{"compound": "interstitial O near the interface of amorphous HfO2 on amorphous In3GaZn2O8", "system": "4.3 Å into the amorphous In3GaZn2O8 from interface 2, bonded to 1 In + 2 O at charge +2, bonded to 3 In + 1 Zn at charge -2", "method": "TASK", "remark": "one site in one model; one charge is only metastable; the glass itself may hold the carrier; not converged with the cell's size; its depth differs with its charge; the same calculation in HSE06 missed its lab check", "+2/+1 CTL referenced to the VBM of amorphous In3GaZn2O8 [eV]": -0.10, "+2/0 CTL referenced to the VBM of amorphous In3GaZn2O8 [eV]": -0.39}
{"compound": "In-site Al near the a-Al2O3/a-In3GaZn2O8 interface", "system": "0.1 Å into the amorphous Al2O3 from interface 1", "method": "TASK", "remark": "one site in one model; one charge is only metastable; the glass itself may hold the carrier; involves a charge at which the stack's own anions bond to each other; the same calculation in HSE06 missed its lab check", "+2/+1 CTL referenced to the VBM of amorphous In3GaZn2O8 [eV]": -0.20, "+2/0 CTL referenced to the VBM of amorphous In3GaZn2O8 [eV]": -0.23}